{"compound": "an extra Na atom in amorphous Zn2SiO4", "system": "charge +1, Fermi level at mid-gap, mean over cells' lowest sites", "method": "r2SCAN meta-GGA", "remark": "not checked against measurements; a learned potential made the glass; the glass settled further in some cells", "heat of solution relative to bulk Na [eV]": -3.00, "solution energy (atomic Na reference) [eV]": -4.08}
{"compound": "bixbyite In2O3", "space_group": "Ia-3", "system": "F substitutional on O, net charge +1 per defect, number density 1 x 10^20/cm^3, scattering by free charge carriers excluded", "method": "PBEsol (partly with r²SCAN force constants) + T-matrix and Boltzmann transport", "remark": "the same calculation in r2SCAN missed its lab check on dopants that give free carriers; the defect's scattering is probably a little low; the change in the bonds probably reaches beyond the atoms calculated", "average phonon-defect scattering rate at 0.5 THz due to force-constant changes only [ns⁻¹]": 0.0042, "average phonon-defect scattering rate at 1 THz due to force-constant changes only [ns⁻¹]": 0.078, "average phonon-defect scattering rate at 1.5 THz due to force-constant changes only [ns⁻¹]": 0.47, "average phonon-defect scattering rate at 2 THz due to force-constant changes only [ns⁻¹]": 1.9, "average phonon-defect scattering rate at 3 THz due to force-constant changes only [ns⁻¹]": 13, "average phonon-defect scattering rate at 4 THz due to force-constant changes only [ns⁻¹]": 17}
{"compound": "Mo", "space_group": "Im-3m", "system": "step along [1-11] on the (110) surface, unreconstructed, one layer high, from the vicinal (5 4 -1) surface with terraces 11.5 Å wide", "method": "RPBE on rescaled PBEsol geometries", "remark": "such dipoles came out smaller than the few measured ones", "step dipole per period along the edge (positive values lower the work function) [D]": 0.150}
{"compound": "gaseous Co(allyl)", "system": "name: (allyl)cobalt", "method": "ωB97M-V//ωB97X-D3(BJ)", "remark": "not checked against measurements; spin-contaminated", "VIE [eV]": 6.72, "adiabatic IP [eV]": 6.60}